DFT results

With PBEsol, we obtain for CoPd₂ (010) in #71 (9.2 Å film) a density of states within about 0.2 eV of the Fermi level of 1.234 states/eV per atom, a spin polarisation near the Fermi level of -66.06 % and a largest spin moment on one atom of 2.084 μB.

Calculations on RuPtAl2 in P4/mmm with PBEsol yield a volume of 13.5 Å³ per atom.

Calculations on CdZnSnPbAs4 in I-4 with HSE06 yield a theoretical band gap of 0.00 eV.

With PBEsol+D3(BJ), we obtain for the Ag(In) defect in rock-salt indium monotelluride (1 in 16) a density of states within about 0.4 eV of the Fermi level of 0.412 states/eV per atom.

Calculations on Cu₈Sn (001) in #139 (3.7 Å film) with PBEsol yield a density of states within about 0.2 eV of the Fermi level of 0.363 states/eV per atom.

With PBEsol, we obtain for Y₃Ag₃Si₂Ge in #189 a density of states within about 0.4 eV of the Fermi level of 0.208 states/eV per atom.

With r2SCAN, we obtain for the Ga(Al) defect in Ni₂CuAl in #139 (1 in 8) a lattice constant a of 3.742 Å, a lattice constant c of 6.432 Å, a mean distance from the doped site to its 12 nearest neighbours of 2.529 Å and a change in volume per atom of 0.086 %.

With r2SCAN, we obtain for the (10-10) surface of WNi3 in P63/mmc (8.7 Å film) a density of states within about 0.2 eV of the Fermi level of 0.706 states/eV per atom.

With MS-PBEl, we obtain for the Laᵢ× defect in La₂Y₃ScTe₆ in #2 (36-atom cell, from the pure elements) (remark: doubtful: it includes the strain energy of another functional's geometry) a formation energy of 1.88 eV.

Calculations on the V(Zn)× defect in RhPt₂Zn₄ in #139 (28-atom cell, from the pure elements) with r2SCAN yield a formation energy of 1.89 eV.

With HSE06, we obtain for CdSnZn₂Te₄ (100) in #12 (6.8 Å film) (remark: doubtful: it includes the strain energy of another functional's geometry) a surface energy of 0.24 J/m².

Calculations on Y₂SbTe in #123 with PET-OMAD-S (machine-learned potential) yield a volume of 28.2 Å³ per atom.

Calculations on Li₄Ga₄S₄TeSe₃ in #1 with r2SCAN+SOC (remark: doubtful: it includes the strain energy of another functional's geometry) yield an energy of mixing from LiGaSTe and LiGaSSe in the Cc structure of 5.192 meV/atom.

Calculations on the Fe(Ni) defect in CoNi₂Al₄ in #166 (1 in 8) with PBEsol yield a substitution energy of 1.01 eV.

Calculations on Cu2CrS4 in I-42m with rVV10 yield a shear modulus (Hill average) of 19.51 GPa, a Young's modulus (Hill average) of 49.23 GPa, an elastic constant C11 of 109.3 GPa, an elastic constant C12 of 19.87 GPa and an elastic constant C13 of 15.22 GPa.

With HSE06, we obtain for CuAg₃Zn₂Si₂Te₈ in #5 (remark: doubtful: it includes the strain energy of another functional's geometry) an energy of mixing from Cu2ZnSiTe4 and Ag2ZnSiTe4 in the I-42m structure of 5.330 meV/atom.

Calculations on the (110) surface of Pt4NiCu5 in C2/m (10.9 Å film) with HSE06 yield a density of states within about 0.2 eV of the Fermi level of 0.341 states/eV per atom, a spin polarisation near the Fermi level of -8.73 % and a largest spin moment on one atom of 1.462 μB.

Calculations on the (001) surface of Ru4Ni in Immm (19.6 Å film) with HSE06 yield a theoretical band gap of 0.00 eV.

Calculations on CuAg₃Cd₂I₈ in #5 with r2SCANh (remark: doubtful: it includes the strain energy of another functional's geometry) yield an energy of mixing from Ag2CdI4 and Cu2CdI4 in the I-42m structure of 1.184 meV/atom.

With PET-MAD-S 1.6+D3(BJ) (machine-learned potential), we obtain for the V(Te)× defect (site 3 of 4) in CdZn₇Se₂Te₆ in #25 (32-atom cell, from the pure elements) a formation energy of 3.21 eV.

With optB88-vdW, we obtain for ScPt₂ in #70 a density of states within about 0.4 eV of the Fermi level of 0.349 states/eV per atom.

Calculations on Zr₆NiGa₂ in #189 with r2SCAN yield a lattice constant a of 7.820 Å and a lattice constant c of 3.387 Å.

Calculations on B₃AlNAs₃ in #38 with MGGAC yield an electron effective mass of 0.32 electron masses.

With r2SCAN, we obtain for Zr substituting for Ti in TiSi in Cmmm (1 in 16) a lattice constant a of 3.655 Å, a lattice constant b of 4.221 Å, a lattice constant c of 3.805 Å, a mean distance from the doped site to its 12 nearest neighbours of 2.837 Å and a change in volume per atom of 1.743 %.